DFT results

monoclinic Hf2ZrS6 (C2/m), -0.5% isotropic strain within the (001) plane
functional: HSE06@PBE
computed minimum vertical band gap: 1.905 eV

hexagonal diamond Si, -1% isotropic strain within the (10-10) plane
functional: HSE06@PBE
computed minimum vertical band gap: 1.515 eV
expt.: unstrained Si (Fd-3m): smallest direct gap = 3.34 eV (at zone centre)

zinc-blende CdTe (F-43m)
functional: GLLB-SC
computed minimum vertical band gap: 1.333 eV
expt.: band gap = 1.56 eV (zincblende, 300 K)

orthorhombic SiGe (Ama2)
functional: r2SCAN
computed minimum vertical band gap: 0.675 eV

trigonal LuInGa2O6 (P-3m1), -3% isotropic strain within the (0001) plane
functional: PBEsol
remark: doubtful
computed minimum vertical band gap: 2.361 eV

cubic Ba2ZnTeO6 (Fm-3m), +2% biaxial strain parallel to (001), zero out-of-plane strain
functional: HSE06@PBE
computed minimum vertical band gap: 2.055 eV

tetragonal LuNbO4 (P-4m2), under an applied pressure of 16 GPa
functional: r2SCAN
computed minimum vertical band gap: 2.312 eV

orthorhombic AlGaB2N4 (Amm2)
functional: PBE0@PBE
computed minimum vertical band gap: 5.201 eV